Computed values

When Mo2NbSnS8 (space group Amm2) (-2.4% uniaxial strain along [001]) is calculated with rVV10, the calculated E<sub>g</sub> is 0.00 eV.
When LiNbO3-type ZnSnO3 (space group R3c) (+3.6% uniaxial strain along [1-100]) is calculated with DFT-PBEsol, the calculated E<sub>g</sub> is 1.06 eV. In experiments on unstrained ZnSnO3 (R3c), the band gap is 3.4 eV.